short-circuited Mo(110)/Hf0.5Zr0.5O2(001)/Mo(110) capacitor with a polar Pca2_1 film, 8 cation planes, ordered alloy, bcc Mo strained to the film, abrupt single-domain model, polarization relative to cubic fluorite, pointing from bottom to top, one extra O atom between cation planes 2 and 3 from the bottom, one per 79 Å², neutral cell; LDA on r2SCAN+rVV10 geometries (remark: not checked against measurements); E_f of the added O vs. O2 at 0 K (uncorrected) 0.85 eV